reaction Mo((CH3)3CN)(N(CH3)2)* → Mo((CH3)3CN)* + N(CH3)2* on Si-terminated Mo5Si3(110) / r²SCAN+rVV10//rev-vdW-DF2 (remark: the same calculation in rev-vdW-DF2 missed its lab check; a ligand is bound by another atom than usual; the barrier may be too low, as DFT didn't follow the whole path) / forward activation barrier from the adsorbed reactant: 0.96 eV
electron-impact ion-pair formation from gas-phase NbF5(OH2) producing NbF5⁻ and H2O⁺ / PBE0-D3(BJ)//ωB97X-D3(BJ) (remark: not checked against measurements) / Eth (thermochemical, 0 K): 11.33 eV
CH3CN* dissociation to CH3C* + N* at the (111) surface of iridium / r²SCAN+rVV10//rev-vdW-DF2 (remark: not checked against measurements) / energy of reaction with all species adsorbed separately: -1.00 eV
alpha-quartz silicon dioxide, boron–fluorine complex (B(Si)–F(i)), charge -1, C1 symmetry, local vibrational mode: the 4th highest of 4, in a phonon gap / r²SCAN (remark: its lab check passed, but had no case like this; may lie within the host's longitudinal optical band) / ¹¹B→¹⁰B isotope shift of the harmonic frequency for the defect's B atom: 7.4 1/cm
zincite (zinc(II) oxide), gold at the zinc position, 1E20 defects/cm3 of charge -1, Au relaxes away from the ideal site, phonon scattering by carriers not included / PBEsol (partly with r²SCAN force constants) + T-matrix and Boltzmann transport (remark: the same calculation in r2SCAN missed its lab check on dopants that give free carriers; the longest shear waves are probably too slow) / average defect scattering rate of 0.5 THz phonons from mass contrast alone: 0.056 ns⁻¹ / average defect scattering rate of 1 THz phonons from mass contrast alone: 1.2 ns⁻¹
amorphous InGaZnO4 (cooled at 3 K/ps), O atom (bonded to 1 In and 2 Ga; to 2 In and 2 Ga without the defect; 3.87 Å from the defect) at interstitial H (charge -1; as a hydroxyl; nearest metals Ga at 2.4 Å, Ga at 2.4 Å, In at 2.6 Å, In at 2.7 Å and In at 2.9 Å) / r²SCAN (remark: not checked against measurements; a learned potential made the glass; metals trap two of the electrons, and in HSE06 such forms are almost never as stable as charge +1; without the cell's charged background, about 0.2 eV higher per unit of positive charge; with the core hole its sign may differ) / initial-state ΔBE(O 1s) vs. the O mean in the defect-free film: 0.05 eV / change in the atom's initial-state O 1s binding energy on introducing the defect: -0.05 eV
gaseous SbMe2(tBu) / PBE0-D3(BJ) / closest Sb-C separation between the central atom and its ligands: 2.157 Å / longest antimony-carbon distance from centre to ligand: 2.203 Å / intrinsic atomic orbital (IAO) charge of the central Sb atom: 0.69 e / net Bader charge on the Sb center: 1.04 e
amorphous Si3N4 with 4.3×10¹⁴ cm⁻² NH2 and 4.3×10¹⁴ cm⁻² NH, dichlorobis(cyclopentadienyl)hafnium adsorbed on a full inhibitor layer of acetylacetone (enol) (bound by Hacac + NH2* → C5H7O2* + NH3; 3.4 per nm²), 1.16 nm² supercell, gas pressure 10 Pa / transition-state theory on r²SCAN+rVV10 (remark: not checked against measurements; one patch of a glass that a learned potential made; the slab has a lower form; with estimated vibrations) / log10 θeq of the intact molecule at 250 °C, neglecting reactions: -7.6
SiHCl3(ads) → SiHCl2(ads) + Cl(ads) on CoSi2(110) with mixed Co/Si termination / RPBE//rev-vdW-DF2 (remark: not checked against measurements) / energy of reaction with all species adsorbed separately: -0.60 eV
silicon carbide (No. 216), intrinsic stacking fault on (111), 2×10²⁰ h⁺/cm³ in the valence band / r²SCAN / dilatation normal to the fault plane: 0.019 Å
unmodified WO3(001) in the monoclinic phase, ordered monolayer of the alcohol C8H18O (R-OH → RO* + H*, R = octyl, H* on a surface anion), areal density 3.69 nm⁻², 2-molecule supercell / rev-vdW-DF2 (remark: not checked against measurements; protons moved, so the layer isn't quite the equation's product) / reaction energy per molecule relative to the uncoated surface and gas-phase molecules (negative = favorable): -1.78 eV / monolayer formation energy per unit area from the uncoated surface and the gas (negative if favourable): -6.6 eV/nm²
Mo(110) (clean surface), bis(cyclopentadienyl)dihydridomolybdenum adsorbed on a full inhibitor layer of acetylacetone (enol) (bound by Hacac → C5H7O2* + ½ H2; 3.3 per nm²), less one molecule per cell,, surface cell area 1.54 nm² / r²SCAN+rVV10 (remark: not checked against measurements) / adsorption energy for molecular (undissociated) adsorption, negative if favorable: -0.83 eV
Si (Fd-3m), ordered alloy with Ge on 1 of 32 Si sites, neutral Si31Ge cell of symmetry I-43m, in shear on (111) along [11-2], other stresses relaxed / r²SCAN (remark: not checked against measurements; earlier instabilities weren't tested) / τ_ideal (true shear stress, first peak): 9.33 GPa / critical engineering shear strain at the stress peak: 38.5 % / change in ideal shear strength relative to the pure host: -1.4 %
periclase (magnesia), boron–vacancy complex (B(Mg)–V(O)), charge +3, Cs symmetry, local vibrational mode: the 2nd highest of 4 / RPBE at r²SCAN's lattice (remark: its lab check passed, but had no case like this) / harmonic wavenumber ν̃: 1121 1/cm
t-Hf0.5Zr0.5O2:Ba (P42/nmc) with 3.12% Ba on the cation sublattice and 1.56% charge-compensating V_O on the O sublattice, epitaxially strained to the (111) plane of the polar phase at -3% biaxial strain, in its own lowest-energy orientation, single Zr16Hf15BaO63 SQS / r²SCAN+rVV10 (remark: the tetragonal cell is distorted, and is tetragonal only on average) / mean atomic charge of Ba from Bader analysis: 1.54 e / mean atomic charge of Hf from Bader analysis: 2.72 e / mean atomic charge of Zr from Bader analysis: 2.68 e / mean atomic charge of O from Bader analysis: -1.35 e
a-InGaZnO (In:Ga:Zn = 2:1:3), O atom (neighbours Zn at 1.94 Å (which has 4 O), Zn at 1.99 Å (4 O), In at 2.10 Å (6 O), In at 2.25 Å (5 O); 2.75 Å from the defect) at an O vacancy holding one H (charge -1; as H on metal; the missing O was bonded to 2 In and 1 Zn; nearest metals Zn at 1.8 Å, In at 2.1 Å, In at 2.3 Å, In at 3.3 Å and In at 3.4 Å) / HSE06 on r²SCAN geometries (remark: such values missed their lab check; a learned potential made the glass; metals trap two of the electrons, and in HSE06 such forms are almost never as stable as charge +1; includes a lasting rearrangement of the glass) / ¹⁷O quadrupole coupling C_Q (eQV_zz/h): -2.30 MHz / quadrupolar asymmetry: 0.37
gas-phase reaction Al(CH3CH(CH2)CH3)2F → Al(CH3CH(CH2)CH3)2 + F / a collision-limit estimate on PBE0-D3(BJ) with Lindemann falloff (remark: not checked against measurements) / log10 of the upper limit to the rate constant in s⁻¹ at 300 °C in 100 Pa of N2: -41.0
HF adsorbed on the hydroxylated (110) surface of rutile SnO2 carrying 4.7 terminal and 4.7 bridging OH per nm², molecular adsorbate, areal density 0.78 nm⁻² / RPA@PBEsol//r²SCAN+rVV10 (remark: not checked against measurements; partly dissociated, with a bond stretched by over 18%; depends on the slab's thickness) / E_ads (negative for stable adsorption): -0.52 eV
reaction Ru(EtCp)2* → Ru(EtCp)* + (EtCp)* on Ru(0001) precovered with 1.3 (EtCp) per nm², supercell area of 1.59 nm² / rev-vdW-DF2 (remark: DFT didn't follow the whole path) / breaking Ru-C bond distance at the TS: 2.19 Å / ν‡ (magnitude of the imaginary frequency, fixed slab): 110 1/cm / net Bader charge on the adsorbate in the activated complex: -0.37 e / ZPVE correction to the forward barrier height: -0.11 eV
C (Fd-3m), Mg on C's site, charge -2 / PBEsol (remark: from a small supercell, whose images affect the defect strongly) / magnesium–carbon distance for the 4 closest carbon neighbors: 1.83 Å / longitudinal force constant ΦL(Mg–C) for the 4 C atoms nearest to Mg: 24.9 eV/Å²
one excess Na atom in hydrogenated a-SiN at 20 at.% H, in charge state +1, EF = (E_VBM + E_CBM)/2, averaged over the most favourable site per cell / PBEsol on r²SCAN geometries (remark: not checked against measurements; the glass is a bond-switching model; the guest binds to a flaw of the glass in some cells) / insertion energy relative to bulk Na: -1.01 eV / formation energy with μ_Na set to the energy of an isolated Na atom: -2.17 eV
C15b SnCu4Mg, crystal structure from r2SCAN / r²SCAN + Boltzmann transport with a constant relaxation time (remark: this method missed its lab check on Hall coefficients for a constant mean free path; the mean Hall coefficient's sign depends on the scattering that is assumed) / initial slope dρ_H/dB of the ordinary Hall resistivity at 295 K (negative if electron-like): -2.46 ×10⁻¹⁰ m³/C
unsupported 6-cation-layer HfO2 (100) slab cleaved from the monoclinic P21/c phase, with 2 adsorbed NH3 per face in a 27 Å² surface unit cell / PBEsol on r²SCAN+rVV10 geometries (remark: not checked against measurements) / surface energy per unit area (mean of both faces, relative to the crystal and free NH3 at 0 K): 0.37 J m-2 / energy above the monoclinic bulk (space group P21/c), with NH3 referenced to the free molecule at 0 K: 104.3 meV per cation / ΔE per adsorbed NH3 with respect to the clean film (negative when adsorption is favored): -1.228 eV
Ru(0001) (clean) vs. a-SiO2 (4.1 OH nm⁻²), initial uptake of (1-ethyl-1,4-cyclohexadiene)(ethylbenzene)ruthenium after the inhibitor trimethoxy(propyl)silane (100 Pa; a layer with a one-molecule gap in each cell wherever it stays), under 10 Pa of precursor / transition-state theory on r²SCAN+rVV10 (no better than guessing on published processes) (remark: this method missed its lab check on sticking probabilities; first steps on ideal surfaces, not a film's selectivity; one patch of a glass that a learned potential made; the limits are for a further step that takes 1 s or no time; the reference surface relaxed to a lower form; the slab has a lower form; this approach missed its lab check on selectivity; uptake on Ru(0001) may be too high; uptake on SiO2 is rough) / minimum log10 ratio of the uptake rate on Ru(0001) to that on SiO2 at 150 °C: 0.0 / minimum log10 ratio of the uptake rate on Ru(0001) to that on SiO2 at 250 °C: 0.2 / minimum log10 ratio of the uptake rate on Ru(0001) to that on SiO2 at 350 °C: 0.9 / upper bound of log_10(r_Ru(0001)/r_SiO2), r = uptake rate, at 150 °C: 4.4 / upper bound of log_10(r_Ru(0001)/r_SiO2), r = uptake rate, at 250 °C: 7.4 / upper bound of log_10(r_Ru(0001)/r_SiO2), r = uptake rate, at 350 °C: 8.5